In the lab, unstrained TiO2 (anatase, I41/amd) shows a smallest direct gap of 3.5 eV.
Task: estimate the GW (G0W0@PBE) result for titanium dioxide (Fd3̄m) (+1.5% biaxial strain in the (001) plane).
Answer: calculated lowest direct bandgap 5.591 eV